Simulation summary

Formula; Symmetry; Case; observed; Theory; Remark; Result
TaInBa2O6; Fm-3m; -; -; HSE06; -; magnetic moment 0.00 μ_B/atom
SrRh2B2; Fddd; -; -; r2SCAN; -; "shear modulus G 63 GPa; tensile modulus 166 GPa"
MnYTeO6; C2/c; -; -; r2SCAN+U; -; "shear modulus G 70 GPa; tensile modulus 182 GPa"
olivine Cd2GeO4; -; -; -; HSE06 with spin-orbit coupling where it matters, at 300 K; -; electron density-of-states effective mass (HSE06) 0.28 mₑ
double perovskite MoErSr2O6; -; neutral V_O, O-rich chemical potentials; -; r2SCAN; -; ΔEf 5.70 eV
BaAg2Ga; R-3m; (0001) surface; -; r2SCAN; -; vacuum work function 1.86 eV
NiMnP; P-62m; -; -; r2SCAN+rVV10; -; heat of formation -0.65 eV/atom
Pt5Ga3; Cmmm; (221) surface; -; the study of adsorption in HSE06+D4 (starting from r2SCAN's structures); -; E_ads of CO (HSE06+D4) -1.75 eV
ordered CdSe0.8S0.2(001) surface; I-4m2; -; -; r2SCAN; -; surface formation energy 0.48 J m⁻²
AlGa2Ti2; P4/m; -; -; r2SCAN+rVV10; -; "ρ 5.65 g/cm³; ΔE vs. competing phases 8 meV atom⁻¹; E_coh per atom 4.43 eV/atom; density of states at the Fermi level 0.55 per eV per atom"
Mn24Ni5; C2; -; -; r2SCAN; -; "ρ 6.91 g/cm³; ΔE vs. competing phases 149 meV atom⁻¹; E_coh per atom 3.43 eV/atom; density of states at the Fermi level 0.62 per eV per atom"
Ir5Fe11(110) surface; P4/mmm; -; -; r2SCAN; -; surface formation energy 2.51 J m⁻²
Sc2Zn2O5; R3m; -; -; HSE06; -; calculated E_gap 4.29 eV
Ta2GaAl; P63/mmc; no spin; -; r2SCAN; -; heat of formation 0.34 eV/atom
SnNiO3; R-3; -; -; HSE06; -; "calculated minimum direct band gap 3.53 eV; ρ 6.75 g/cm³; ΔE vs. competing phases 48 meV atom⁻¹"
NiZrGe2; P4/nmm; -; -; PBEsol; -; "shear modulus G 78 GPa; tensile modulus 196 GPa"
Tm3O4Cl; Cmcm; -; -; r2SCAN+rVV10; -; average volume per atom 15.8 A^3/atom
galena (PbS); -; -; band gap 0.42 eV (NaCl type, 300 K, direct); HSE06 with spin-orbit coupling; -; calculated E_gap 0.30 eV
IrAgS2; P21/m; -; -; a search for surface states (r2SCAN+rVV10); may differ on a face or cut of like energy; "calculated in-gap extent of unoccupied surface states below the bulk CBM 0.00 eV; calculated energy by which filled surface states extend into the bandgap 0.21 eV; calculated part of the energy gap Eg taken up by surface states 0.21 eV"
SnTiO4(010) surface; Cmmm; -; -; r2SCAN+rVV10; the crystal distorts in a learned potential; "E_vac − E_CBM (semilocal DFT) 5.29 eV; ionization potential (semilocal DFT) 7.51 eV"
RuBi24Te23Se24; Cm; -; -; r2SCAN+rVV10; -; heat of formation -0.24 eV/atom
Cd8Mg8O15Se; P1; -; -; r2SCANh; -; heat of formation -1.93 eV/atom
NbInS2; P-6m2; -; -; r2SCAN; -; average volume per atom 20.8 A^3/atom
Bi4O3(BO3)2; P21/c; (110) surface; -; r2SCAN; -; surface formation energy 0.55 J m⁻²
Al3Ir2Li3; R3m; -; -; r2SCAN; -; heat of formation -0.66 eV/atom
ordered HgSe0.5S0.5; P3121; -; -; r2SCAN; -; heat of formation -0.25 eV/atom
Sc8C2N3; C2/m; neutral V_N, N-rich chemical potentials; -; r2SCAN; -; ΔEf 4.18 eV
Rh7Y3As4; C2/m; -; -; r2SCAN; -; B0 163 GPa
Tl2Se3; P61; -; -; HSE06; -; calculated E_gap 0.60 eV
Re2TaTi6(001) surface; C2/m; -; -; r2SCAN; -; H adsorption energy (r2SCAN) -1.33 eV
CuBa2O2Cl2; I4/mmm; -; -; r2SCAN+rVV10; -; "maximum atomic magnetic moment μ_max 0.50 Bohr magnetons; volume magnetization μ0M 0.00 T"
Bi2CoTi4; I4/mcm; -; -; r2SCAN+rVV10; -; average volume per atom 19.1 A^3/atom